First-principles data

formula	system	theory	remark	shortest bond from adsorbate Cl to surface P [Å]
Cl* on Si-terminated IrSi(011) (b < a < c) pre-covered with 10.2 P nm⁻²	surface cell area 1.57 nm²	rev-vdW-DF2	the surface itself rearranges; the layer rearranges into a higher form than its reference, and a lower one may exist; an adsorbed state may be short-lived	2.12